{"compound": "Sc5ZrP6", "space_group": "C2/m", "system": "(010) slab, 16.7-Å-thick slab", "method": "r²SCAN+SOC", "work function [eV]": 3.89}
{"compound": "Fe5Al2", "space_group": "R-3m", "system": "(0001) surface, 11.6 Å film", "method": "HSE", "remark": "doubtful", "work function [eV]": 3.80}